Calculated properties

Formula	Case	Theory	Remark	ΔE relative to the polar Pca2_1 phase [meV per formula unit]
co-substituted orthorhombic Hf0.5Zr0.5O2 (space group Pbcn, No. 60) with 3.12% Y occupancy of the cation sites and 1.56% H occupancy of the anion sites	cell and ions relaxed to zero stress, single Zr16Hf15YO63H SQS cell	DFT-r2SCAN	not checked against measurements	56.5
tetragonal (P42/nmc) ZrO2 with Se on 1.56% of the anion sites	stress-free, Zr32O63Se cell	DFT (LDA)	the same calculation in r2SCAN+rVV10 missed its lab check	34.6